crystal	symmetry	system	method	result
Cd5ZnS4Te2	P3m1	Se substituting for Te (site 2 of 2), 1 in 8	r2SCAN meta-GGA	lattice constant a 4.243 Å; lattice constant c 20.93 Å; mean distance from the doped site to its 4 nearest neighbours 2.637 Å; change in volume per atom -0.887 %
La2Sc4Ge3O2	I4/mmm	-	r2SCAN meta-GGA	lattice constant a 4.325 Å; lattice constant c 23.78 Å; density 5.282 g/cm³; mean distance to the nearest neighbour 2.456 Å; shortest distance between two atoms 2.172 Å
intermetallic La4Ag3Cu	P4/mmm	Zn substitutional on Ag (ZnAg) (8-fold site), 1 out of 12	r2SCAN meta-GGA	lattice constant a 3.772 Å; lattice constant c 15.06 Å; mean distance from the doped site to its 8 nearest neighbours 3.265 Å; change in volume per atom -0.144 %
AuV4C2S	P-6m2	-	r2SCAN meta-GGA	lattice constant a 3.042 Å; lattice constant c 11.79 Å; density 8.031 g/cm³; mean distance to the nearest neighbour 2.171 Å; shortest distance between two atoms 2.002 Å
Pd5Ni3	P4/mmm	Co substituting for Ni (site 2 of 2), 16.7% Co	r2SCAN meta-GGA	lattice constant a 2.735 Å; mean distance from the doped site to its 12 nearest neighbours 2.648 Å; change in volume per atom 0.377 %
SnGeSSe	Pmmn	-	DFT (PBEsol)	lattice constant a 3.977 Å; lattice constant b 5.656 Å; lattice constant c 7.984 Å; density 5.591 g/cm³; mean distance to the nearest neighbour 2.756 Å; shortest distance between two atoms 2.705 Å
magnesium zinc oxide MgZnO2	P2/m	-	r2SCAN meta-GGA	lattice constant a 5.186 Å; lattice constant b 2.999 Å; lattice constant c 9.936 Å
intermetallic Mg3Pt12Bi	P4/mmm	-	r2SCAN meta-GGA	lattice constant a 3.961 Å; lattice constant c 16.07 Å
strontium bismuth oxide SrBi2O4	C2/m	Cd substitutional on Bi (CdBi) (site 1 of 2), 1 out of 8	r²SCAN+rVV10	lattice constant a 19.01 Å; lattice constant b 4.339 Å; change in volume per atom -0.781 %
WCo4Al	P-3m1	-	r2SCAN meta-GGA	lattice constant a 4.694 Å; lattice constant c 7.614 Å; density 10.21 g/cm³; mean distance to the nearest neighbour 2.439 Å; shortest distance between two atoms 2.281 Å
RbNaHg2Br6	R-3	-	DFT (PBEsol)	lattice constant a 7.116 Å; lattice constant c 24.85 Å
vanadium platinum silicide V2PtSi2	P4/mbm	Mo substitutional on vanadium (Mo_V), 1 out of 12	DFT (PBEsol)	lattice constant a 6.190 Å; lattice constant c 3.472 Å; mean distance from the doped site to its 6 nearest neighbours 2.547 Å; change in volume per atom 0.595 %
ZrGeO4	C2/c	Na substitutional on Zr (NaZr), 1 out of 4	r2SCAN meta-GGA	lattice constant a 6.899 Å; lattice constant b 10.55 Å; lattice constant c 4.964 Å; mean distance from the doped site to its 8 nearest neighbours 2.419 Å; change in volume per atom 2.120 %
Mg2GaPN4	Pmn21	-	r2SCAN meta-GGA	lattice constant a 6.144 Å; lattice constant b 5.633 Å; lattice constant c 5.075 Å
magnesium cadmium zinc oxide MgCdZn2O4	P-42m	-	r2SCAN meta-GGA	lattice constant a 4.697 Å; lattice constant c 4.645 Å
intermetallic Ca2Cu2Ga	C2/c	-	r2SCAN meta-GGA	lattice constant a 9.388 Å; lattice constant b 5.602 Å; lattice constant c 7.955 Å; density 4.499 g/cm³; mean distance to the nearest neighbour 2.707 Å; β of the conventional cell 102.2 °